C15 TiCr<sub>2</sub>, (001) biaxial strain, ε<sub>∥</sub> = +3%, ε<sub>⊥</sub> = 0 by MACE-MPA-0 (machine-learned potential) -> lowest optical phonon at the zone centre (negative if imaginary) 146.1 cm⁻¹
trigonal BaLuO<sub>6</sub>Br (P312, trigonal), at a pressure of 6 GPa by r2SCAN -> lowest optical phonon at the zone centre (negative if imaginary) -67.64 cm⁻¹, mean electronic relative permittivity 3.651, long-wavelength refractive index (mean over directions) 1.911
hexagonal YNbN<sub>2</sub> (P6<sub>3</sub>/mmc, hexagonal), (0001)-plane biaxial strain: +3% by HISS -> lowest optical phonon at the zone centre (negative if imaginary) 116.2 cm⁻¹
tetragonal Pb<sub>4</sub>SSe<sub>2</sub>Te (P4/mmm, tetragonal), (001) biaxial strain, ε<sub>∥</sub> = +1%, ε<sub>⊥</sub> = 0 by PBEsol -> lowest optical phonon at the zone centre (negative if imaginary) -60.06 cm⁻¹
Y2Au2Sn (Immm), on the lattice of Y2Pt2Sn by MACE-MPA-0 (machine-learned potential) -> lowest optical phonon at the zone centre (negative if imaginary) 45.45 cm⁻¹
MnAlF5 (Immm) by r2SCAN -> lowest optical phonon at the zone centre (negative if imaginary) 26.12 cm⁻¹
tetragonal Ca<sub>2</sub>PtGaN (P4/mmm, tetragonal) by PBEsol -> lowest optical phonon at the zone centre (negative if imaginary) 30.32 cm⁻¹
AgCu2InSe4 (I-42m) by PET-MAD-S 1.6 (machine-learned potential) -> lowest optical phonon at the zone centre (negative if imaginary) 52.20 cm⁻¹